Calculated properties

compound, space group, case, method, remark, ¹⁴N A-tensor eigenvalue of smallest magnitude [MHz], intermediate-magnitude principal value of the ¹⁴N hyperfine tensor [MHz], principal ¹⁴N hyperfine coupling constant of largest magnitude [MHz], core contribution to A_iso(¹⁴N) [MHz]
beta-Si3N4, -, "phosphorus incorporated on the silicon sublattice neighboring germanium incorporated on the silicon sublattice (PSi–GeSi), charge 0, spin 1/2, about C1 symmetry, nucleus: N with 2 Si at 1.66 to 1.69 Å and 1 Ge at 1.88 Å, 1.88 Å from the atom with the most spin", DFT-HSE06, this charge is never the stable one, 70.7, 71.1, 90.4, -5.11
Si2N2O, Cmc21, "Al on Si's site next to Al on Si's site, charge 0, spin 1, about C1 symmetry, nucleus: N with 2 Si at 1.76 to 1.77 Å and 1 Al at 1.89 Å, 2.91 Å from the atom with the most spin", DFT-HSE06, -, -6.03, -6.24, 46.2, -17.2
c-BN, -, "boron on the nitrogen site (BN), charge +3, spin 1/2, about C1 symmetry, nucleus: N with 5 B at 1.58 to 1.71 Å, 1.7 Å from the atom with the most spin", DFT-HSE06, this charge is never the stable one, 5.04, 5.07, 12.1, -1.74
AlN, -, "nitrogen self-interstitial neighboring silicon incorporated on the aluminum sublattice (N_{i}–Si_{Al}), charge -1, spin 1/2, about C1 symmetry, nucleus: N with 3 Al at 1.84 to 1.95 Å and 1 Si at 1.85 Å, 1.85 Å from the atom with the most spin", DFT-HSE06, this charge is never the stable one, 29.9, 30.0, 38.7, -2.17
GaN, -, "hydrogen at an interstitial site neighboring calcium incorporated on the gallium sublattice (H_{i}–Ca_{Ga}), charge +1, spin 1/2, about C1 symmetry, nucleus: N with 4 Ga at 1.92 to 1.96 Å, 2.92 Å from the atom with the most spin", DFT-HSE06, -, -0.21, -0.23, 11.0, -3.71
alpha-quartz GeO2, P3121, "N on O's site next to N on O's site, charge +1, spin 1/2, about C1 symmetry, nucleus: N with 1 N at 1.35 Å and 2 Ge at 1.95 to 1.96 Å, part of the defect and with the most spin", DFT-HSE06, -, 2.76, 3.93, 81.8, -26.4
A-type La2O3, -, "hydrogen at an interstitial site neighboring nitrogen incorporated on the oxygen sublattice (H_{i}–N_{O}), charge +1, spin 1/2, on the O site with 6 La at a mean 2.73 Å, about C1 symmetry, nucleus: N with 1 H at 1.03 Å and 6 La at 2.78 to 2.92 Å, part of the defect and with the most spin", DFT-HSE06, this charge is never the stable one, -18.0, -19.4, 94.6, -37.8